Ta2Nb2AsN3 (Pmm2) (-1.6% biaxial strain in the (001) plane) was studied in r²SCAN, where its unit-cell parameter a equals 2.936 Å, its cell parameter along the b axis equals 2.983 Å, its lattice parameter c equals 11.09 Å, its crystallographic density Dx equals 11.36 g/cm3, its mean distance to the closest neighbouring atom equals 2.277 Å and its distance from nitrogen to the closest atom in its first coordination shell equals 2.239 Å.
Within r²SCAN, Hg1 Pb1 Se1 Te1 (P-6m2) is found to have a DOS near EF (about ±0.2 eV) of 0.117 states/eV per atom.
Within PBEsol, Ag2 B1 (Pnnm) is found to have a crystallographic density Dx of 8.645 g/cm3, a mean distance to the closest neighbouring atom of 2.253 Å, a unit-cell parameter a of 4.377 Å, a cell parameter along the b axis of 5.441 Å, a lattice parameter c of 3.655 Å and a mean distance d_avg of the 3 nearest atoms from the Ag site of 2.281 Å.
Ba2 Fe1 H6 (Fm-3m) was studied in PBEsol+DMFT, where its largest long-lived d-shell local moment in the paramagnetic state equals 0.001 μ_B and its largest unscreened (instantaneous) d-shell local moment equals 1.257 μ_B.